{"compound": "amorphous SiO2 surface with an OH density of 4.1 nm⁻²", "system": "reaction CoCp(CO)2 → Co(C5H5)(CO)* + CO (CoCp(CO)2 = dicarbonyl(cyclopentadienyl)cobalt) at a full inhibitor layer of bis(dimethylamino)dimethylsilane (bound by SiMe2(NMe2)2 + H* → SiC4H12N* + C2H7N; 2.1 per nm²), less one molecule per cell,, 1.45 nm² cell, gas at 10 Pa", "method": "transition-state theory on optB88-vdW//r2SCAN+rVV10", "remark": "not checked against measurements; one patch of a glass that a learned potential made; the reference layer relaxed to a lower form; the slab has a lower form; with estimated vibrations", "log10(r_net / s⁻¹) per site at 150 °C, competing reactions neglected": -15.9, "log10(r_net / s⁻¹) per site at 250 °C, competing reactions neglected": -12.7, "log10(r_net / s⁻¹) per site at 350 °C, competing reactions neglected": -10.6}